Computed values

| Crystal | Space group | Theory | Calculated minimum direct band gap [eV] | Volumetric mass density [g/cm³] |
|---|---|---|---|---|
| OsC3O3ClF | P3_1 | PBE0 | 5.39 | 2.65 |